Relaxed structures from a DFT study of interstitial H near the interface of SiO2 on Si0.5Ge0.5(001) strained to Si

They can include metastable forms and reference structures, such as a clean host or a free molecule. Learned potentials proposed many of the starting structures, and made any amorphous part.

A periodic cell (Ge44H7O69Si89, charge -1), relaxed in r2SCAN:
209
Lattice="10.8886 0 0 0 10.8886 0 0.5626 0.159 30.5215" pbc="T T T"
O 2.824 8.197 0.152
O 8.272 2.609 0.318
Si 1.62 7.133 0.548
Si 4.374 4.152 0.611
Si 3.903 9.337 0.636
Si 1.313 1.233 0.699
Si 9.111 9.105 0.749
Si 7.181 1.496 0.807
Si 9.347 3.763 0.788
Si 7.475 7.347 0.759
Si 2.732 5.407 1.782
Ge 5.59 8.225 1.939
Si 8.271 5.485 1.996
Ge 0.105 8.25 1.982
Si 2.784 10.883 2.028
Ge 0.069 2.658 2.111
Ge 5.656 2.806 2.076
Si 8.232 10.799 2.135
Si 1.505 4.09 3.348
Ge 4.144 6.748 3.271
Ge 4.177 1.392 3.386
Ge 9.677 6.789 3.421
Si 1.455 9.562 3.446
Ge 9.597 1.286 3.521
Si 6.979 4.166 3.481
Si 6.843 9.533 3.498
Si 2.853 8.175 4.733
Si 2.842 2.783 4.783
Si 8.299 2.77 4.843
Ge 0.151 5.394 4.829
Ge 5.509 5.449 4.821
Si 8.277 8.181 4.802
Ge 0.106 10.833 4.922
Ge 5.505 10.897 4.877
Ge 1.514 1.395 6.224
Ge 6.945 1.398 6.24
Si 4.161 4.093 6.231
Si 9.643 4.072 6.247
Ge 1.544 6.815 6.202
Ge 6.939 6.82 6.224
Si 4.126 9.509 6.218
Si 9.584 9.493 6.265
Ge 5.563 2.78 7.645
Si 2.843 5.429 7.641
Si 8.278 5.409 7.613
Ge 5.554 8.219 7.635
Ge 11.018 8.176 7.629
Si 2.812 10.861 7.62
Si 8.266 10.87 7.643
Ge 11.022 2.754 7.668
Ge 4.162 1.364 9.007
Ge 9.63 6.773 9.021
Si 1.49 9.533 9.042
Ge 9.613 1.354 9.065
Si 1.526 4.088 9.056
Si 6.965 4.097 9.055
Ge 4.183 6.813 9.059
Si 6.928 9.554 9.053
Si 2.873 2.752 10.442
Si 2.838 8.217 10.449
Si 8.285 8.176 10.39
Ge 5.533 10.901 10.445
Si 8.287 2.761 10.472
Ge 5.587 5.424 10.47
Ge 11.014 5.394 10.451
Ge 11.007 10.849 10.475
Ge 1.526 6.787 11.844
Si 9.582 9.486 11.816
Ge 1.55 1.363 11.851
Ge 6.898 1.409 11.875
Si 4.209 4.076 11.867
Si 9.649 4.074 11.881
Ge 6.995 6.821 11.865
Si 4.156 9.579 11.855
Ge 10.949 8.125 13.21
Ge 5.579 8.255 13.198
Si 8.207 10.812 13.173
Ge 11.062 2.737 13.261
Si 2.901 5.421 13.253
Si 8.331 5.424 13.286
Si 2.855 10.896 13.322
Ge 5.55 2.802 13.377
Ge 9.599 1.252 14.497
Ge 4.268 6.855 14.621
Si 1.453 9.449 14.556
Si 1.587 4.082 14.654
Si 7.013 4.155 14.743
Si 6.907 9.546 14.675
Ge 4.164 1.399 14.829
Ge 9.636 6.785 14.76
Si 10.932 10.729 15.859
Si 8.372 2.664 15.961
Si 2.805 8.174 15.964
Ge 11.125 5.39 16.094
Ge 5.819 5.722 16.125
Si 8.266 8.245 16.081
Si 3.021 3.002 16.221
Ge 5.61 10.89 16.188
O 1.08 0.898 16.564
Si 10.077 3.61 17.246
Si 7.317 1.173 17.42
Si 4.239 4.606 17.36
Si 1.836 6.584 17.386
Si 3.977 9.595 17.374
Si 9.442 9.761 17.37
Si 0.803 2.004 17.718
O 2.296 2.66 17.713
Ge 6.958 7.193 17.782
O 3.072 5.638 17.909
O 8.413 10.935 17.915
H 3.056 10.545 18.06
O 5.028 3.981 18.64
H 9.648 3.998 18.601
O 6.828 2.025 18.724
O 1.129 7.224 18.704
O 10.007 8.97 18.694
Si 5.357 8.56 18.904
O 11.221 1.194 19.038
Si 6.344 3.421 19.388
O 7.564 4.498 19.419
Si 10.66 7.682 19.445
O 9.623 6.423 19.462
Si 8.039 6.046 19.667
O 5.951 9.868 19.727
O 4.816 7.526 20.065
Si 10.962 1.247 20.633
O 5.892 3.123 20.891
O 11.087 8.148 20.93
O 9.378 1.201 21.019
O 0.726 2.627 21.127
Si 5.676 10.427 21.231
O 4.686 0.809 21.295
O 7.793 6.347 21.254
O 0.744 10.789 21.253
O 3.307 2.998 21.5
Si 4.623 7.678 21.676
Si 4.757 2.364 21.75
O 7.084 10.911 21.828
O 1.635 4.989 21.897
Si 10.977 9.445 21.895
Si 1.825 3.368 22.049
O 3.094 7.284 22.012
Si 8.637 0.258 22.128
O 4.98 9.217 22.063
O 9.392 9.714 22.12
O 5.593 6.701 22.509
Si 7.089 6.121 22.711
Si 2.377 6.085 22.834
O 7.06 4.548 23.12
O 5.255 2.548 23.278
O 0.827 9.164 23.288
O 1.552 2.819 23.535
O 8.775 0.935 23.574
O 3.535 5.259 23.601
O 1.38 6.699 23.936
O 7.798 6.947 23.904
Si 6.275 3.511 24.104
H 2.029 3.182 24.294
Si 0.72 8.073 24.481
O 10.076 7.782 24.803
O 7.261 2.554 24.945
Si 8.123 1.186 25.029
O 5.429 4.405 25.149
Si 3.968 5.084 25.143
Si 8.653 7.215 25.267
O 7.186 10.797 25.431
O 2.847 4.059 25.711
O 1.464 8.642 25.773
O 4.03 6.519 25.868
O 9.346 1.391 26.055
O 8.8 5.835 26.089
O 7.989 8.38 26.188
O 5.455 8.781 26.184
Si 6.883 9.537 26.424
H 2.896 10.598 26.47
O 0.824 2.592 26.612
Si 4.578 7.618 26.93
Si 2.054 3.56 27.044
Si 2.198 9.417 26.99
Si 10.213 2.225 27.143
O 9.434 3.606 27.446
Si 9.134 5.217 27.578
O 3.304 8.37 27.595
O 1.562 4.869 27.789
O 3.132 2.676 27.872
O 5.367 4.145 27.918
O 6.88 10.155 27.93
O 5.497 6.814 28.003
O 1.104 9.915 28.076
O 5.377 1.449 28.219
O 10.34 6.035 28.237
O 10.401 1.185 28.388
O 7.706 5.335 28.377
Si 4.598 2.84 28.514
Si 6.121 5.43 28.597
Si 6.12 0.227 28.989
Si 11.039 10.749 29.084
Si 0.809 5.412 29.179
O 9.897 9.768 29.703
O 1.273 6.921 29.771
O 5.039 10.229 29.809
H 7.729 7.285 29.852
O 7.184 0.886 30.004
O 10.594 4.428 29.968
H 1.948 4.761 30.048
O 4.492 3.101 30.11
H 2.484 2.262 30.22
O 5.789 5.373 30.199
O 0.981 0.292 30.401

A periodic cell (Ge44H7O69Si89, charge +1), relaxed in r2SCAN:
209
Lattice="10.8886 0 0 0 10.8886 0 0.5626 0.159 30.5215" pbc="T T T"
O 2.801 8.24 0.122
O 8.367 2.654 0.264
Si 4.435 4.142 0.646
Si 3.93 9.349 0.592
Si 1.304 1.234 0.673
Si 7.299 1.506 0.748
Si 7.474 7.322 0.718
Si 9.128 9.054 0.669
Si 9.43 3.791 0.816
Si 2.809 5.432 1.893
Ge 5.615 8.239 1.908
Si 8.29 5.492 1.983
Si 2.809 10.892 1.974
Ge 0.116 2.656 2.131
Ge 5.727 2.748 2.072
Ge 10.921 8.27 2.053
Si 8.324 10.784 2.131
Ge 4.217 6.791 3.301
Ge 4.198 1.379 3.367
Si 1.519 4.098 3.377
Si 1.518 9.543 3.394
Ge 9.644 1.286 3.529
Si 7.011 4.151 3.464
Ge 9.66 6.786 3.451
Si 6.877 9.54 3.469
Si 2.869 2.773 4.788
Ge 5.548 5.433 4.827
Si 2.885 8.18 4.757
Si 8.258 8.192 4.837
Si 8.328 2.764 4.854
Ge 0.161 5.401 4.855
Ge 0.132 10.803 4.915
Ge 5.532 10.895 4.867
Ge 1.548 1.366 6.219
Ge 6.967 1.389 6.238
Si 4.188 4.082 6.23
Ge 1.566 6.816 6.211
Ge 6.951 6.803 6.25
Si 4.165 9.512 6.228
Si 9.667 4.062 6.262
Si 9.609 9.481 6.269
Si 2.868 5.419 7.647
Si 8.302 5.399 7.633
Ge 0.151 8.168 7.647
Si 2.847 10.857 7.637
Ge 0.156 2.729 7.671
Ge 5.585 2.771 7.653
Ge 5.563 8.206 7.655
Si 8.289 10.87 7.653
Ge 4.186 1.361 9.021
Ge 9.65 6.766 9.036
Si 1.512 9.53 9.05
Ge 9.633 1.346 9.076
Si 1.549 4.074 9.054
Si 6.982 4.088 9.064
Ge 4.194 6.801 9.075
Si 6.949 9.544 9.056
Si 8.3 8.167 10.403
Si 2.89 2.744 10.455
Si 8.302 2.754 10.484
Ge 5.603 5.415 10.482
Ge 11.036 5.38 10.458
Si 2.849 8.209 10.464
Ge 11.027 10.841 10.487
Ge 5.555 10.893 10.456
Si 9.596 9.478 11.825
Ge 1.563 1.357 11.861
Ge 6.915 1.402 11.885
Si 4.223 4.069 11.877
Si 9.664 4.067 11.89
Ge 1.538 6.777 11.854
Ge 7.007 6.814 11.876
Si 4.171 9.57 11.862
Ge 10.957 8.112 13.22
Ge 5.587 8.245 13.209
Si 8.221 10.804 13.182
Ge 11.07 2.727 13.273
Si 2.912 5.413 13.263
Si 8.344 5.416 13.296
Si 2.868 10.888 13.33
Ge 5.563 2.794 13.385
Ge 9.603 1.248 14.51
Ge 4.271 6.849 14.632
Si 1.459 9.441 14.559
Si 1.593 4.077 14.66
Si 6.916 9.54 14.681
Ge 4.175 1.393 14.831
Si 7.024 4.149 14.753
Ge 9.642 6.777 14.774
Si 10.939 10.721 15.867
Si 8.378 2.659 15.977
Si 2.805 8.167 15.971
Ge 11.131 5.381 16.104
Ge 5.822 5.715 16.128
Si 8.269 8.239 16.09
Si 3.03 2.997 16.222
Ge 5.619 10.886 16.189
O 1.089 0.893 16.56
Si 10.087 3.601 17.259
Si 7.319 1.165 17.433
Si 4.24 4.601 17.364
Si 1.836 6.58 17.402
Si 3.975 9.602 17.365
Si 9.447 9.754 17.381
Si 0.818 1.994 17.722
O 2.309 2.651 17.71
Ge 6.948 7.188 17.781
O 3.075 5.634 17.911
O 8.418 10.929 17.919
H 3.055 10.556 18.046
O 5.024 3.967 18.64
H 9.661 3.993 18.613
O 6.816 2.006 18.737
O 1.125 7.212 18.72
O 10.009 8.962 18.704
Si 5.339 8.558 18.897
O 0.361 1.183 19.043
Si 6.337 3.407 19.393
O 7.561 4.479 19.408
O 9.611 6.412 19.462
Si 10.652 7.668 19.455
Si 8.029 6.029 19.649
O 5.941 9.855 19.727
O 4.757 7.531 20.044
Si 10.956 1.225 20.631
O 5.877 3.125 20.899
O 11.06 8.13 20.95
O 9.362 1.168 20.974
O 0.7 2.6 21.165
O 7.755 6.335 21.232
Si 5.656 10.416 21.228
O 4.673 0.804 21.293
O 0.731 10.769 21.264
O 3.286 2.986 21.527
Si 4.572 7.678 21.654
Si 4.743 2.356 21.752
O 7.063 10.893 21.836
O 1.608 4.969 21.919
Si 10.955 9.433 21.904
O 3.049 7.277 22.016
Si 8.618 0.256 22.102
Si 1.803 3.349 22.07
O 4.946 9.208 22.055
O 9.375 9.714 22.152
O 5.535 6.682 22.475
Si 7.035 6.128 22.674
Si 2.349 6.074 22.84
O 7.015 4.575 23.153
O 5.243 2.536 23.285
O 0.798 9.152 23.308
O 8.761 0.992 23.527
O 1.535 2.818 23.571
O 3.503 5.253 23.63
O 7.735 7.005 23.844
O 1.365 6.682 23.962
Si 6.238 3.515 24.112
H 1.997 3.218 24.315
Si 0.689 8.052 24.481
O 10.049 7.729 24.811
Si 8.12 1.22 24.981
O 7.249 2.583 24.961
O 5.369 4.365 25.186
Si 3.951 5.125 25.165
Si 8.587 7.227 25.198
O 7.209 10.815 25.391
O 2.773 4.224 25.832
O 1.397 8.608 25.81
O 4.08 6.575 25.856
O 9.355 1.42 26.011
O 8.67 5.803 25.99
O 7.959 8.375 26.168
O 5.442 8.857 26.198
Si 6.894 9.575 26.391
H 2.871 10.595 26.375
O 0.785 2.698 26.661
Si 4.587 7.677 26.923
Si 2.183 9.434 26.949
Si 10.181 2.234 27.124
Si 2.043 3.596 27.124
O 9.377 3.608 27.459
Si 8.96 5.178 27.451
O 3.288 8.398 27.59
O 3.121 2.654 27.876
O 5.268 4.213 27.942
O 6.925 10.211 27.893
O 5.5 6.887 28.026
O 1.61 4.816 28.09
O 10.158 6.063 28.129
O 1.139 9.963 28.078
O 5.411 1.514 28.266
O 7.626 5.32 28.343
O 10.377 1.194 28.366
Si 4.574 2.869 28.537
Si 6.052 5.475 28.61
Si 6.174 0.263 28.967
Si 11.413 5.566 29.019
Si 11.034 10.768 29.06
H 3.587 6.2 29.43
O 9.906 9.737 29.642
O 1.258 6.784 29.819
H 7.742 7.251 29.81
O 5.105 10.25 29.791
O 7.273 0.903 29.965
O 4.423 3.164 30.131
O 10.847 4.482 30.067
H 2.432 2.251 30.158
O 5.834 5.376 30.233
O 0.904 0.318 30.42
Si 2.782 6.879 30.454

A periodic cell (Ge44H7O69Si89, charge +1), relaxed in HSE06:
209
Lattice="10.8886 0 0 0 10.8886 0 0.5626 0.159 30.5215" pbc="T T T"
O 2.871 8.199 0.096
O 8.411 2.7 0.241
Si 1.514 7.38 0.385
Si 4.473 4.094 0.623
Si 3.962 9.358 0.623
Si 1.325 1.23 0.689
Si 7.321 1.563 0.73
Si 9.109 9.133 0.732
Si 9.457 3.825 0.845
Si 7.511 7.344 0.757
H 2.05 5.978 1.063
Ge 5.632 8.231 1.926
Si 8.306 5.501 2.015
Ge 0.088 8.301 2.007
Si 2.819 10.888 2.002
Ge 5.774 2.775 2.066
Si 2.993 5.197 2.107
Si 8.273 10.839 2.106
Ge 0.111 2.627 2.151
Ge 4.24 1.379 3.365
Ge 4.251 6.811 3.357
Ge 9.725 6.766 3.438
Si 1.521 9.57 3.444
Si 1.513 3.998 3.479
Si 7.033 4.166 3.495
Si 6.89 9.554 3.476
Ge 9.624 1.271 3.552
Si 2.917 2.72 4.837
Si 2.874 8.182 4.773
Si 8.322 8.195 4.788
Si 8.333 2.765 4.865
Ge 0.184 5.393 4.883
Ge 5.576 5.428 4.867
Ge 0.148 10.814 4.93
Ge 5.548 10.888 4.879
Ge 1.581 6.813 6.24
Ge 6.999 6.831 6.237
Si 4.168 9.511 6.235
Ge 1.555 1.358 6.257
Ge 6.975 1.392 6.255
Si 4.201 4.08 6.26
Si 9.669 4.059 6.276
Si 9.618 9.485 6.274
Si 8.313 5.404 7.633
Ge 5.589 8.212 7.645
Si 8.3 10.864 7.649
Ge 0.169 2.739 7.682
Ge 5.598 2.768 7.67
Si 2.881 5.418 7.663
Ge 0.151 8.171 7.65
Si 2.851 10.837 7.652
Ge 4.189 1.356 9.026
Ge 9.657 6.765 9.043
Ge 9.641 1.344 9.077
Si 1.556 4.08 9.068
Si 6.995 4.094 9.069
Ge 4.217 6.807 9.073
Si 1.517 9.519 9.061
Si 6.96 9.551 9.06
Si 8.305 8.17 10.399
Si 2.895 2.744 10.454
Si 8.312 2.753 10.479
Ge 5.615 5.415 10.481
Ge 11.042 5.383 10.464
Si 2.86 8.204 10.461
Ge 11.033 10.839 10.485
Ge 5.563 10.891 10.457
Si 9.601 9.478 11.82
Ge 1.569 1.356 11.859
Ge 6.92 1.405 11.885
Si 4.228 4.07 11.87
Si 9.667 4.066 11.886
Ge 1.547 6.778 11.858
Ge 7.015 6.817 11.874
Si 4.172 9.572 11.858
Ge 10.96 8.117 13.216
Ge 5.586 8.245 13.199
Si 8.225 10.799 13.173
Ge 11.073 2.726 13.262
Si 2.919 5.409 13.257
Si 8.347 5.414 13.287
Si 2.872 10.886 13.325
Ge 5.563 2.795 13.379
Ge 9.609 1.245 14.498
Si 1.597 4.073 14.647
Ge 4.272 6.848 14.625
Si 1.465 9.445 14.557
Si 7.024 4.151 14.741
Si 6.916 9.538 14.667
Ge 4.174 1.393 14.826
Ge 9.641 6.778 14.762
Si 10.937 10.719 15.859
Si 8.378 2.657 15.952
Si 2.806 8.166 15.965
Ge 11.134 5.381 16.079
Ge 5.822 5.713 16.119
Si 8.256 8.231 16.075
Si 3.018 2.992 16.214
Ge 5.621 10.882 16.173
O 1.077 0.877 16.58
Si 10.082 3.605 17.228
Si 4.233 4.596 17.349
Si 7.322 1.166 17.409
Si 1.833 6.574 17.386
Si 3.98 9.601 17.354
Si 9.435 9.747 17.354
Si 0.804 2 17.714
O 2.294 2.652 17.697
Ge 6.942 7.182 17.777
O 3.072 5.631 17.893
O 8.417 10.928 17.891
H 3.063 10.558 18.031
O 5.024 3.967 18.62
H 9.643 4.011 18.574
O 6.817 2.013 18.705
O 1.109 7.199 18.698
O 9.998 8.945 18.667
Si 5.334 8.559 18.893
O 11.221 1.221 19.047
Si 6.329 3.401 19.375
O 7.55 4.474 19.413
Si 10.641 7.664 19.43
O 9.602 6.41 19.462
Si 8.023 6.021 19.646
O 5.93 9.851 19.731
O 4.749 7.536 20.039
Si 10.932 1.243 20.631
O 5.854 3.101 20.873
O 11.052 8.146 20.915
O 9.342 1.185 20.991
O 0.677 2.609 21.178
O 7.751 6.326 21.229
Si 5.642 10.41 21.227
O 0.707 10.782 21.247
O 4.652 0.79 21.294
O 3.267 2.976 21.517
Si 4.568 7.676 21.645
Si 4.723 2.345 21.734
O 7.045 10.897 21.836
O 1.601 4.968 21.916
Si 10.933 9.441 21.87
O 3.048 7.271 22.007
Si 8.6 0.254 22.099
Si 1.792 3.349 22.068
O 4.939 9.203 22.056
O 9.354 9.713 22.115
O 5.533 6.682 22.465
Si 7.027 6.12 22.665
Si 2.338 6.077 22.828
O 6.996 4.567 23.141
O 5.223 2.537 23.264
O 0.765 9.157 23.279
O 8.748 0.955 23.54
O 1.535 2.823 23.571
O 3.479 5.256 23.63
O 7.725 6.982 23.846
O 1.348 6.695 23.938
Si 6.216 3.508 24.092
H 1.994 3.234 24.306
Si 0.663 8.06 24.449
O 10.032 7.723 24.793
O 7.225 2.571 24.936
Si 8.103 1.216 24.983
O 5.349 4.356 25.169
Si 3.938 5.125 25.156
Si 8.577 7.221 25.193
O 7.199 10.818 25.424
O 2.767 4.224 25.838
O 4.071 6.577 25.837
O 1.365 8.63 25.772
O 9.334 1.446 26.01
O 8.673 5.808 26.001
O 7.953 8.371 26.16
O 5.444 8.849 26.218
H 2.816 10.627 26.345
Si 6.892 9.569 26.408
O 0.766 2.711 26.671
Si 4.551 7.681 26.911
Si 2.146 9.452 26.911
Si 10.162 2.243 27.128
Si 2.042 3.585 27.122
O 9.355 3.612 27.486
Si 8.94 5.182 27.462
O 3.256 8.424 27.541
O 3.117 2.644 27.876
O 5.276 4.183 27.931
O 6.931 10.192 27.916
O 5.402 6.866 28.04
O 1.62 4.796 28.103
O 10.155 6.039 28.142
O 1.103 9.952 28.053
O 5.396 1.478 28.239
O 7.593 5.358 28.334
O 10.365 1.195 28.36
Si 4.581 2.84 28.518
Si 6.012 5.474 28.593
Si 6.193 0.269 28.975
Si 0.553 5.588 29.001
Si 11.031 10.776 29.053
O 1.352 6.869 29.631
O 9.925 9.759 29.684
O 5.144 10.264 29.836
O 7.279 0.969 29.942
H 7.789 7.241 29.852
O 4.461 3.119 30.116
H 2.482 2.281 30.221
O 10.933 4.622 30.178
O 5.744 5.399 30.206
O 0.97 0.328 30.37

A periodic cell (Ge44H7O69Si89, charge +1), relaxed in HSE06:
209
Lattice="10.8886 0 0 0 10.8886 0 0.5626 0.159 30.5215" pbc="T T T"
O 2.79 8.232 0.161
O 8.367 2.642 0.282
Si 4.444 4.146 0.649
Si 3.931 9.338 0.611
Si 1.311 1.219 0.675
Si 7.472 7.315 0.73
Si 9.11 9.056 0.656
Si 7.298 1.498 0.762
Si 9.428 3.778 0.831
Si 2.824 5.425 1.905
Ge 5.617 8.231 1.925
Si 8.289 5.485 1.991
Si 2.813 10.887 1.981
Ge 0.124 2.644 2.135
Ge 5.73 2.746 2.075
Ge 10.853 8.346 2.126
Si 8.322 10.774 2.145
Ge 4.223 6.782 3.318
Ge 4.199 1.38 3.374
Si 1.525 4.091 3.38
Si 1.544 9.551 3.422
Ge 9.647 1.281 3.539
Si 7.013 4.147 3.475
Ge 9.646 6.768 3.474
Si 6.875 9.535 3.482
Si 2.871 2.771 4.791
Ge 5.55 5.424 4.837
Si 2.893 8.167 4.77
Si 8.252 8.192 4.847
Si 8.329 2.761 4.854
Ge 0.172 5.392 4.862
Ge 0.13 10.8 4.927
Ge 5.53 10.894 4.871
Ge 1.554 1.366 6.226
Ge 6.969 1.387 6.242
Si 4.186 4.077 6.239
Ge 1.568 6.811 6.222
Si 4.165 9.509 6.234
Si 9.666 4.057 6.264
Ge 6.95 6.795 6.26
Si 9.605 9.474 6.278
Si 8.305 5.391 7.633
Ge 0.149 8.163 7.649
Si 2.848 10.85 7.638
Ge 0.156 2.727 7.671
Ge 5.586 2.767 7.653
Si 2.869 5.413 7.65
Ge 5.564 8.203 7.658
Si 8.289 10.865 7.652
Ge 4.187 1.356 9.021
Ge 9.649 6.759 9.037
Si 1.511 9.526 9.049
Ge 9.631 1.343 9.076
Si 1.549 4.071 9.056
Si 6.983 4.084 9.064
Ge 4.192 6.799 9.078
Si 6.95 9.542 9.057
Si 2.889 2.742 10.449
Si 8.299 8.165 10.397
Si 8.3 2.751 10.48
Ge 5.604 5.411 10.476
Ge 11.036 5.377 10.456
Si 2.845 8.207 10.46
Ge 11.026 10.837 10.481
Ge 5.556 10.889 10.453
Si 9.595 9.475 11.818
Ge 1.564 1.353 11.855
Ge 6.913 1.4 11.885
Si 4.221 4.066 11.869
Si 9.66 4.064 11.883
Ge 1.537 6.776 11.854
Ge 7.007 6.812 11.87
Si 4.166 9.57 11.855
Ge 10.954 8.114 13.216
Ge 5.582 8.243 13.197
Si 8.221 10.796 13.173
Ge 11.068 2.725 13.259
Si 2.914 5.41 13.253
Si 8.342 5.413 13.285
Si 2.867 10.884 13.323
Ge 5.558 2.792 13.378
Ge 9.606 1.244 14.497
Si 1.593 4.073 14.643
Ge 4.269 6.847 14.623
Si 1.461 9.443 14.556
Si 7.02 4.149 14.739
Si 6.911 9.537 14.667
Ge 4.17 1.389 14.825
Ge 9.635 6.776 14.763
Si 10.936 10.719 15.859
Si 8.374 2.656 15.951
Si 2.804 8.165 15.963
Ge 11.131 5.38 16.078
Ge 5.822 5.715 16.117
Si 8.253 8.232 16.076
Si 3.018 2.995 16.209
Ge 5.617 10.88 16.176
O 1.076 0.876 16.58
Si 10.08 3.603 17.227
Si 4.233 4.597 17.346
Si 7.319 1.166 17.411
Si 1.832 6.574 17.385
Si 3.978 9.597 17.358
Si 9.434 9.748 17.355
Si 0.805 2.001 17.714
O 2.295 2.655 17.691
Ge 6.942 7.183 17.778
O 3.071 5.631 17.89
O 8.416 10.929 17.891
H 3.06 10.553 18.033
O 5.026 3.967 18.617
H 9.642 4.011 18.572
O 6.817 2.015 18.707
O 1.111 7.202 18.697
O 9.999 8.948 18.668
Si 5.336 8.558 18.898
O 11.233 1.228 19.052
Si 6.331 3.405 19.375
O 7.554 4.478 19.406
Si 10.645 7.668 19.433
O 9.605 6.415 19.463
Si 8.027 6.023 19.648
O 5.933 9.854 19.727
O 4.761 7.536 20.049
Si 10.947 1.247 20.637
O 5.859 3.116 20.874
O 11.061 8.151 20.916
O 9.357 1.186 20.991
O 0.692 2.611 21.189
O 7.756 6.323 21.231
Si 5.653 10.416 21.225
O 0.723 10.784 21.248
O 4.669 0.8 21.29
O 3.279 2.979 21.534
Si 4.737 2.352 21.74
Si 4.58 7.683 21.656
O 7.062 10.892 21.827
O 1.614 4.972 21.931
Si 10.951 9.445 21.877
O 3.062 7.274 22.017
Si 8.614 0.256 22.1
Si 1.803 3.353 22.083
O 4.945 9.213 22.056
O 9.373 9.718 22.126
O 5.552 6.702 22.482
Si 7.044 6.13 22.675
Si 2.353 6.082 22.842
O 7.003 4.58 23.156
O 5.248 2.534 23.266
O 0.791 9.162 23.28
O 8.754 0.966 23.537
O 1.543 2.828 23.586
O 3.498 5.265 23.641
O 7.762 6.992 23.844
O 1.363 6.703 23.951
Si 6.23 3.51 24.103
H 1.988 3.246 24.326
Si 0.692 8.075 24.462
O 10.059 7.757 24.816
O 7.245 2.58 24.945
Si 8.12 1.224 24.985
O 5.353 4.341 25.182
Si 3.951 5.126 25.169
Si 8.604 7.238 25.198
O 7.212 10.828 25.422
O 2.764 4.249 25.849
O 1.413 8.644 25.777
O 4.106 6.573 25.853
O 9.358 1.448 26.002
O 8.706 5.825 26.003
O 7.961 8.384 26.159
O 5.45 8.858 26.216
Si 6.898 9.579 26.405
H 2.889 10.609 26.392
O 0.79 2.714 26.68
Si 4.591 7.674 26.926
Si 2.189 9.443 26.938
Si 10.184 2.246 27.123
Si 2.049 3.61 27.14
O 9.383 3.62 27.466
Si 8.977 5.192 27.46
O 3.283 8.392 27.573
O 3.134 2.669 27.879
O 6.921 10.204 27.911
O 5.303 4.196 27.951
O 5.487 6.875 28.034
O 1.619 4.817 28.122
O 1.135 9.958 28.063
O 10.173 6.063 28.156
O 5.401 1.5 28.294
O 7.636 5.345 28.337
O 10.378 1.188 28.351
Si 4.584 2.869 28.546
Si 6.063 5.472 28.612
Si 6.171 0.252 28.987
Si 11.039 10.769 29.047
Si 11.419 5.559 29.05
H 3.598 6.205 29.439
O 9.913 9.742 29.641
H 7.745 7.243 29.824
O 5.109 10.233 29.812
O 1.262 6.762 29.876
O 7.266 0.892 29.985
O 4.42 3.179 30.133
O 10.842 4.473 30.085
H 2.477 2.226 30.176
O 5.845 5.374 30.233
O 0.914 0.32 30.401
Si 2.798 6.865 30.475
